DFT results

With r2SCAN meta-GGA, we obtain for the (0001) surface of PbTa3S6 in P63/mcm a work function of 3.67 eV.